First-principles data

[DD-r2SCAN] ferroelectric orthorhombic HfO₂, vacant Hf site, net spin 1 μB at charge -1 and 0 μB at charge -2 (remark: such barriers missed their lab check, and real ones can be far lower): electron capture barrier Eb (classical, CCD, initial charge state q = -1) = 1.62 eV, Marcus activation energy for electron capture by the defect in charge state -1 = 1.43 eV, Eb (Marcus), hole capture, q = -2 = 0.07 eV
[DD-r2SCAN] β-Si₃N₄, Bi replacing Si, net spin 1 μB at charge 0 and 0 μB at charge -1, in a metastable form at charge 0 (remark: it has rearranged away from the named sites; one charge is never the lowest (negative U); from an extrapolated curve; such barriers missed their lab check, and real ones can be far lower): hole capture barrier Eb (classical, CCD, initial charge state q = -1) = 0.65 eV
[HSE06] low quartz (SiO₂), Mg replacing Si, net spin 1 μB at charge +1 and 0 μB at charge 0 (remark: it has rearranged away from the named sites; the same atoms are lower as another defect; such barriers missed their lab check, and real ones can be far lower): hole capture barrier Eb (classical, CCD, initial charge state q = 0) = 0.00 eV, Eb (Marcus), hole capture, q = 0 = 0.01 eV
[r2SCAN] diamond cubic Si [Fd-3m], Se on Si's site, net spin 0 μB at charge +2 and 1 μB at charge +1 (remark: such barriers missed their lab check, and real ones can be far lower): hole capture barrier Eb (classical, CCD, initial charge state q = +1) = 0.33 eV, Eb (Marcus), hole capture, q = +1 = 0.32 eV
[r2SCAN] 4H-SiC, S replacing Si, on the quasi-cubic site of Si, net spin 0 μB at charge +2 and 1 μB at charge +1 (remark: the same atoms are lower as another defect; the carrier changes its orbital on the way; such barriers missed their lab check, and real ones can be far lower): hole capture barrier Eb (classical, CCD, initial charge state q = +1) = 0.08 eV